## amorphous phase of In-Ga-Zn-O with 2:1:1 cation stoichiometry, In atom (bonded to 5 O; 3.76 Å from the defect) at an O vacancy holding one H (charge -1; as H on metal; the missing O was bonded to 2 In and 2 Zn; nearest metals Zn at 1.5 Å, Zn at 2.1 Å, In at 2.5 Å, In at 2.5 Å and In at 2.9 Å)
HSE06 on r²SCAN geometries results
remark: such values missed their lab check, which had only other elements; a learned potential made the glass; it may ionize in a larger cell; metals trap two of the electrons, and in HSE06 such forms are almost never as stable as charge +1; includes a lasting rearrangement of the glass
¹¹⁵In quadrupolar coupling constant C_Q: 257 MHz

## a free-standing (011) film of 8 cation layers cut from monoclinic (P21/c) Hf0.5Zr0.5O2, Hf and Zr in alternate planes, with 1 × (O replaced by 2 F) on each face per 38 Å² cell
LDA on r²SCAN+rVV10 geometries results
remark: not checked against measurements
surface energy per unit area (mean of both faces, relative to the crystal and free HF and H2O at 0 K): 0.36 J/m²
energy with respect to the bulk monoclinic (P21/c) phase and isolated HF and H2O molecules at 0 K: 106.0 meV per cation
reaction energy relative to the bare film per O replaced by 2 F, consuming HF and releasing H2O (negative if favorable): -3.274 eV
magnitude of the vacuum-level offset between the two faces: 0.04 eV

## amorphous phase of In-Ga-Zn-O with 3:1:2 cation stoichiometry, O atom (bonded to 3 In and 1 Ga; 3.73 Å from the defect) at interstitial H (charge -1; as H on metal; nearest metals Ga at 1.6 Å, In at 2.2 Å, Zn at 3.2 Å, Zn at 3.3 Å and Zn at 3.3 Å)
LAK on r²SCAN geometries results
remark: such values missed their lab check; a learned potential made the glass; usually not the lowest form at this charge
NQCC C_Q for ¹⁷O: 3.33 MHz

## cobalt disilicide (CoSi2) (Fm-3m), fluorite-type structure, in uniaxial strain normal to (111), lateral lattice held
r2SCAN results
remark: past the first instability in r2SCAN
ΔV/V0 at 27% tensile strain: 27.0 %
ΔV/V0 at 30% tensile strain: 30.0 %
ΔV/V0 at 33% tensile strain: 33.0 %
ΔV/V0 at 33.8% tensile strain: 33.8 %

## bare Si(100), with buckled dimers (p(2×2)), Si atom (bonded to H and 3 N) of intact adsorbed SiH(NMe2)3, coverage 0.85 per nm²
r²SCAN on r²SCAN+rVV10 geometries results
remark: at best metastable, as a reacted form is lower
initial-state Bader charge of Si (no core hole): 2.90 e
q_Bader(Si) with the core hole (hole charge included): 2.42 e
adsorbate's uptake of Bader electrons in response to core ionisation (overstates the charge transfer): 0.30

## the reaction SiH2I2* → SiH2I* + I* on Si-terminated ZrSi2(021) (axes c < a < b)
r²SCAN+rVV10//rev-vdW-DF2 results
remark: the same calculation in rev-vdW-DF2 missed its lab check
energy barrier for the surface reaction from the adsorbed initial state: 0.02 eV
transition-state level on the energy profile, with the gas-phase reactant as zero: -0.62 eV

## SiCH3 adsorbed on Si-terminated NiSi2(111)
rev-vdW-DF2 results
Bader charge on the adsorbate (net): 0.25 e
work-function difference between the surface with and without the adsorbate, one adsorbate per 1.15 nm²: -0.35 eV
harmonic ν_max of the adsorbate: 3039 cm-1

## diamond-cubic germanium, substitutional Se (Se_Ge), total magnetic moment 0 μB for q = +2 and 1 μB for q = +1
HSE06 results
remark: such values missed their lab check
E_rel (q = +2, from the q = +1 geometry): 0.02 eV
Huang-Rhys parameter for charge state +2, from the relaxed geometry of charge state +1: 1.2
effective phonon energy at charge +2, +2/+1 configuration coordinate: 20 meV
E_rel (q = +1, from the q = +2 geometry): 0.02 eV
Huang-Rhys parameter for charge state +1, from the relaxed geometry of charge state +2: 1.2
effective phonon energy at charge +1, +2/+1 configuration coordinate: 20 meV